Calculated properties

amorphous SiO2 with a surface OH density of 4.1 nm⁻², band of the bend of OH bonded to Si (mixed with the motion of the slab's own bonds; the lower in wavenumber of 2 such; one mode per cell) at the reacting site before the step O-H* + SiH2I2 → O-SiH2I* + HI, simulation cell of 1.5 nm² by GGA-PBEsol (remark: not checked against measurements; one small patch, and a learned potential made the glass; less sure, as it couples to atoms that were held) -> out-of-plane IR intensity per cell 21 km/mol
otherwise hydrogen-covered silicon (110) face, band of the rock of GeH3 bonded to Ge (mixed with the motion of the slab's own bonds; one mode per cell) at the reacting site after the step Ge2H6(g) → Ge2H5* + H* (at two bonded surface atoms (bare Si and bare Si)), simulation cell of 1.3 nm² by GGA-PBEsol (remark: not checked against measurements; the product may have lower forms; rough, from few k-points) -> integrated IR absorption intensity per cell, summed over both in-plane polarisations 2.3 km/mol
clean (0001) surface of ruthenium, band of the symmetric Ru-N stretch of N bonded to two C and two Ru (mixed with the motion of the slab's own bonds; one mode per cell) at the reacting site after the step SiMe3* → SiMe2* + Me* (earlier: SiMe3(NMe2) dissociates at its bond to NMe2), simulation cell of 1.0 nm² by rev-vdW-DF2 (remark: not checked against measurements; the product may have lower forms) -> out-of-plane IR intensity per cell 0.8 km/mol
(0001) face of beta-Si3N4 carrying 6.0 NH2 sites and 6.0 NH sites per nm², band of the Hf-N stretch of NH2 bonded to Hf and N (mixed with the symmetric Hf-N stretch of NH2 bonded to Hf and Si; one mode per cell) at the reacting site after the step N-HfCl3* + N2H4 → N-HfCl2(NHNH2)* + HCl (earlier: HfCl4 binds at N-H and loses Cl as HCl), simulation cell of 1.5 nm² by GGA-PBEsol (remark: not checked against measurements; the product may have lower forms; less sure, as it couples to atoms that were held; rough, from few k-points) -> integrated IR absorption intensity per cell, summed over both in-plane polarisations 14 km/mol
α-Al2O3(0001) (hydroxylated, bridging OH: 15.3 nm⁻²), band of the O-H stretch of hydrogen-bonded OH bonded to two Al (the higher in wavenumber of 2 such; one mode per cell) at the reacting site after the step O-H* + SiPh(OMe)3 → O-SiPh(OMe)2* + MeOH, simulation cell of 1.4 nm² by r2SCAN+rVV10 (remark: not checked against measurements; the product may have lower forms) -> out-of-plane IR intensity per cell 87 km/mol
clean (110) surface of molybdenum, band of the twist of CH2 bonded to C and S (mixed with the rock of CH3 bonded to C; one mode per cell) at the reacting site after the step EtSH → SEt* + H* (EtSH dissociates at a bond to H), simulation cell of 1.1 nm² by r2SCAN+rVV10 (remark: not checked against measurements; the product may have lower forms) -> out-of-plane IR intensity per cell 0.3 km/mol